Within PET-OMat-S (machine-learned potential), Al<sub>3</sub>As<sub>2</sub>P (Imm2, #44) is found to have a volume of 22.6 Å^3/atom.